Neutral O in an interstitial position (O_i) in MoNbSi6W (Fmm2, no. 42) (27-atom cell, from the pure elements) was studied in DFT-PBEsol (remark: doubtful: it includes the strain energy of another functional's geometry), where its formation energy E_f equals 1.01 eV.

Within DFT-PBEsol, a neutral vacancy on the Ge sublattice (V_Ge) in CGeSi4 (P3m1, no. 156) (24-atom cell, from the pure elements) is found to have a formation energy E_f of 3.25 eV.